SrCaZnP2 (Cmc21) | DFT-PBEsol | formation enthalpy -1.01 eV per atom
La2NiSb (Pnma) | DFT-PBEsol (remark: without LO-TO splitting) | top zone-centre optical mode 182 cm^-1